DFT results

When Ni2RuSi6 (Immm) is calculated with DFT (PBE), the D(E) averaged from about 0.2 eV below to about 0.2 eV above EF is 0.238 states/eV per atom.

When cubic perovskite potassium magnesium trifluoride is calculated with PBE+D3(BJ), the me* is 0.52 m₀.

We ran GW (G0W0 from PBE) on cubic gallium antimonide and found that its calculated smallest direct gap is 0.992 eV. Experiment gives GaSb (F-43m) a band gap of 0.72 eV (cubic, 300 K).

When GePdW (P4/nmm) is calculated with PET-OMAD-S (machine-learned potential), the cell volume per atom is 16 Å^3/atom.